When the reaction O-H* + Ru(tmm)(CO)3 → O-Ru(CO)3(tmm·H)* (Ru(tmm)(CO)3 = tricarbonyl(trimethylenemethane)ruthenium) on amorphous HfO2 with 6.7 OH per nm² (1.19 nm² cell, gas at 10 Pa) is calculated with transition-state theory on HSE06-D3(BJ)//r2SCAN+rVV10 (remark: r2SCAN+rVV10 missed its lab check on sticking probabilities; one patch of a glass that a learned potential made), the Arrhenius activation energy of the reaction from the adsorbed state (250 °C) is 1.42 eV, the log10 of the rate constant of the reaction from the adsorbed state in s⁻¹ (250 °C) is -2.4, the log10 of the reverse rate constant in s⁻¹ (250 °C) is 3.8 and the log10 of the forward rate per site in s⁻¹, ignoring the reverse reaction (250 °C) is -6.0. When the reaction O-H* + HfCp(NMe2)3 → O-Hf(C5H5)(NMe2)2* + HNMe2 (HfCp(NMe2)3 = (cyclopentadienyl)tris(dimethylamido)hafnium) at a full inhibitor layer of 2,2,6,6-tetramethyl-3,5-heptanedione (enol) (bound by Hthd + OH* → C11H19O2* + H2O; 1.4 per nm²) on amorphous SiO₂ surface bearing 4.1 OH groups per nm² (10 Pa gas pressure, 1.45 nm² cell) is calculated with transition-state theory on rev-vdW-DF2//r2SCAN+rVV10 (remark: not checked against measurements; one patch of a glass that a learned potential made; the reference layer relaxed to a lower form; the slab has a lower form; with estimated vibrations), the Arrhenius activation energy of the reaction from the adsorbed state (250 °C) is 1.48 eV, the log10 of the rate constant of the reaction from the adsorbed state in s⁻¹ (250 °C) is -4.7, the log10 of the reverse rate constant in s⁻¹ (250 °C) is 10.1 and the log10 of the reaction probability per collision (250 °C) is -17.2.